Calculated properties

Zn4HfGeO8 (No. 12) was studied in PBEsol, where its electron band mass equals 0.27 m₀.

Ag2CdSiS2Se2 (No. 5) (+1.6% biaxial strain parallel to (001)) was studied in PBEsol+D3(BJ), where its electron band mass equals 0.14 m₀.

Within MS0, C13H12Cl2N2OZn (No. 2) (P = 2 GPa) is found to have an electron band mass of 4.79 m₀.

Within PBEsol, RbKZnSe (No. 216) (remark: doubtful) is found to have an electron band mass of 0.45 m₀.